DFT (r2SCAN) run on Zn7Pt(O2)8 (R-3, No. 148) finished: modulus of rigidity = 62 GPa, E = 165 GPa